crystal  symmetry  functional  result
Sc4Ru2ZnSn  R-3m  r²SCAN  reflectance dip wavelength 670 nm; minimum reflectance of the dip 40 %
Ca2 La1 Rh1  Pnma  r²SCAN  5d-projected electron count per La site in the occupied bands 2.5; centroid of the occupied La 5d PDOS (EF = 0) -1.77 eV; 4f-projected electron count per La site in the occupied bands 0.2; centroid of the occupied La 4f PDOS (EF = 0) -2.16 eV; 4d-projected electron count per Rh site in the occupied bands 8.6; centroid of the occupied Rh 4d PDOS (EF = 0) -2.55 eV